Calculated properties

With transition-state theory on optB88-vdW//r2SCAN+rVV10, we obtain for the reaction O-H* + MoO2Cl2 → O-MoO2Cl* + HCl at a full inhibitor layer of pinacolborane (bound by HBpin + H* → BC6H12O2* + H2; 2.8 per nm²) on amorphous SiO2 with 4.1 OH/nm² (1.45 nm² cell, gas at 10 Pa) (remark: not checked against measurements; one patch of a glass that a learned potential made; the reference layer relaxed to a lower form; the slab has a lower form; with estimated vibrations) a log10 of net reaction events per site per second at 250 °C, disregarding competing reactions of -12.3, a log10 of net reaction events per site per second at 400 °C, disregarding competing reactions of -9.6 and a log10 of net reaction events per site per second at 550 °C, disregarding competing reactions of -7.8.